Yb2Ga [Pnma, No. 62] | r²SCAN | imaginary part of the interband dielectric function at 0.5 eV 57 | imaginary part of the interband dielectric function at 0.75 eV 31 | imaginary part of the interband dielectric function at 1 eV 27 | imaginary part of the interband dielectric function at 1.25 eV 28 | imaginary part of the interband dielectric function at 1.5 eV 22 | imaginary part of the interband dielectric function at 2 eV 20
Y4PdCu3 [Pmm2, No. 25] | r²SCAN | imaginary part of the interband dielectric function at 0.5 eV 65 | imaginary part of the interband dielectric function at 0.75 eV 56 | imaginary part of the interband dielectric function at 1 eV 39 | imaginary part of the interband dielectric function at 1.25 eV 29 | imaginary part of the interband dielectric function at 1.5 eV 22 | imaginary part of the interband dielectric function at 2 eV 11
NdZn3 [Pnma] | r²SCAN | imaginary part of the interband dielectric function at 3 eV 16 | imaginary part of the interband dielectric function at 5 eV 7.0
ScPtSn [P-62m] | r²SCAN | imaginary part of the interband dielectric function at 3 eV 17 | imaginary part of the interband dielectric function at 5 eV 9.1
MgIr4Zn8 [I4/mmm, No. 139] | r²SCAN | imaginary part of the interband dielectric function at 0.5 eV 18 | imaginary part of the interband dielectric function at 0.75 eV 12 | imaginary part of the interband dielectric function at 1 eV 9.6 | imaginary part of the interband dielectric function at 1.25 eV 8.5 | imaginary part of the interband dielectric function at 1.5 eV 7.5 | imaginary part of the interband dielectric function at 2 eV 6.2
Ta5RhPt4 [P4/mmm] | r²SCAN | imaginary part of the interband dielectric function at 0.5 eV 49 | imaginary part of the interband dielectric function at 0.75 eV 30 | imaginary part of the interband dielectric function at 1 eV 29 | imaginary part of the interband dielectric function at 1.25 eV 26 | imaginary part of the interband dielectric function at 1.5 eV 28 | imaginary part of the interband dielectric function at 2 eV 31
YMgRhPd [F-43m] | r²SCAN | imaginary part of the interband dielectric function at 3 eV 7.1 | imaginary part of the interband dielectric function at 5 eV 7.1
Pt3As2 [C2/c, No. 15] | r²SCAN | imaginary part of the interband dielectric function at 3 eV 15 | imaginary part of the interband dielectric function at 5 eV 9.0
YZn4Ga2 [Cmmm, No. 65] | r²SCAN | imaginary part of the interband dielectric function at 3 eV 20 | imaginary part of the interband dielectric function at 5 eV 5.3
Y2NiSn [P21/m, No. 11] | r²SCAN | imaginary part of the interband dielectric function at 3 eV 9.1 | imaginary part of the interband dielectric function at 5 eV 9.4
CuZn2Ga8 [C2/m] | r²SCAN | imaginary part of the interband dielectric function at 0.5 eV 146 | imaginary part of the interband dielectric function at 0.75 eV 99 | imaginary part of the interband dielectric function at 1 eV 78 | imaginary part of the interband dielectric function at 1.25 eV 62 | imaginary part of the interband dielectric function at 1.5 eV 49 | imaginary part of the interband dielectric function at 2 eV 31
CoB [I41/amd, No. 141] | r²SCAN | imaginary part of the interband dielectric function at 3 eV 11 | imaginary part of the interband dielectric function at 5 eV 10
In4SbSe3 [I4/mmm] | r²SCAN+rVV10 | imaginary part of the interband dielectric function at 3 eV 18 | imaginary part of the interband dielectric function at 5 eV 7.7
Sr6CaMg5 [Cmmm, No. 65] | r²SCAN | imaginary part of the interband dielectric function at 3 eV 4.6 | imaginary part of the interband dielectric function at 5 eV 1.5
HfZr5N3 [Cmmm] | r²SCAN | imaginary part of the interband dielectric function at 3 eV 12 | imaginary part of the interband dielectric function at 5 eV 7.3
Mg2IrZn [Cmcm, No. 63] | r²SCAN | imaginary part of the interband dielectric function at 0.5 eV 26 | imaginary part of the interband dielectric function at 0.75 eV 21 | imaginary part of the interband dielectric function at 1 eV 25 | imaginary part of the interband dielectric function at 1.25 eV 23 | imaginary part of the interband dielectric function at 1.5 eV 19 | imaginary part of the interband dielectric function at 2 eV 17
Ti6WRh5 [Cmmm, No. 65] | r²SCAN | imaginary part of the interband dielectric function at 0.5 eV 60 | imaginary part of the interband dielectric function at 0.75 eV 31 | imaginary part of the interband dielectric function at 1 eV 26 | imaginary part of the interband dielectric function at 1.25 eV 27 | imaginary part of the interband dielectric function at 1.5 eV 28 | imaginary part of the interband dielectric function at 2 eV 30
CaAu4Ga4 [P42/nmc, No. 137] | r²SCAN | imaginary part of the interband dielectric function at 3 eV 11 | imaginary part of the interband dielectric function at 5 eV 4.4
Ca4CuAg3 [Pmm2, No. 25] | r²SCAN | imaginary part of the interband dielectric function at 3 eV 3.3 | imaginary part of the interband dielectric function at 5 eV 2.5
Ag3Au2In2 [C2/m, No. 12] | r²SCAN | imaginary part of the interband dielectric function at 3 eV 5.2 | imaginary part of the interband dielectric function at 5 eV 3.5
Ca12Zn6Al [Im-3, No. 204] | r²SCAN | imaginary part of the interband dielectric function at 3 eV 4.0 | imaginary part of the interband dielectric function at 5 eV 3.1
SrLaI4 [C2/c, No. 15] | r²SCAN+rVV10 | imaginary part of the interband dielectric function at 0.5 eV 0.65 | imaginary part of the interband dielectric function at 0.75 eV 0.65 | imaginary part of the interband dielectric function at 1 eV 0.60 | imaginary part of the interband dielectric function at 1.25 eV 1.2 | imaginary part of the interband dielectric function at 1.5 eV 2.6 | imaginary part of the interband dielectric function at 2 eV 1.5
FeCuP [P4/nmm, No. 129] | r²SCAN | imaginary part of the interband dielectric function at 3 eV 13 | imaginary part of the interband dielectric function at 5 eV 8.0
Sc2ZrO [Cmmm, No. 65] | r²SCAN | imaginary part of the interband dielectric function at 0.5 eV 59 | imaginary part of the interband dielectric function at 0.75 eV 34 | imaginary part of the interband dielectric function at 1 eV 36 | imaginary part of the interband dielectric function at 1.25 eV 25 | imaginary part of the interband dielectric function at 1.5 eV 20 | imaginary part of the interband dielectric function at 2 eV 15
Pd6CuBi [P4/mmm] | r²SCAN | imaginary part of the interband dielectric function at 3 eV 12 | imaginary part of the interband dielectric function at 5 eV 5.6
Sr2Ca2Zn [I4/mmm] | r²SCAN | imaginary part of the interband dielectric function at 3 eV 3.6 | imaginary part of the interband dielectric function at 5 eV 2.9
MnCoIrSn [F-43m, No. 216] | r²SCAN | imaginary part of the interband dielectric function at 3 eV 15 | imaginary part of the interband dielectric function at 5 eV 10
Ca2Zn4SnGe3 [P-4m2, No. 115] | r²SCAN | imaginary part of the interband dielectric function at 0.5 eV 40 | imaginary part of the interband dielectric function at 0.75 eV 23 | imaginary part of the interband dielectric function at 1 eV 13 | imaginary part of the interband dielectric function at 1.25 eV 11 | imaginary part of the interband dielectric function at 1.5 eV 11 | imaginary part of the interband dielectric function at 2 eV 22
Y8CAs3Te4 [R-3m, No. 166] | r²SCAN+rVV10 | imaginary part of the interband dielectric function at 0.5 eV 7.3 | imaginary part of the interband dielectric function at 0.75 eV 3.3 | imaginary part of the interband dielectric function at 1 eV 3.4 | imaginary part of the interband dielectric function at 1.25 eV 2.6 | imaginary part of the interband dielectric function at 1.5 eV 3.2 | imaginary part of the interband dielectric function at 2 eV 5.9
LaNi6Si4 [P-6m2, No. 187] | r²SCAN | imaginary part of the interband dielectric function at 3 eV 13 | imaginary part of the interband dielectric function at 5 eV 10
Ti3Ni2Rh2 [C2/m, No. 12] | r²SCAN | imaginary part of the interband dielectric function at 3 eV 26 | imaginary part of the interband dielectric function at 5 eV 11
Hf2PtAu3 [P4mm, No. 99] | r²SCAN | imaginary part of the interband dielectric function at 0.5 eV 12 | imaginary part of the interband dielectric function at 0.75 eV 9.8 | imaginary part of the interband dielectric function at 1 eV 13 | imaginary part of the interband dielectric function at 1.25 eV 15 | imaginary part of the interband dielectric function at 1.5 eV 13 | imaginary part of the interband dielectric function at 2 eV 13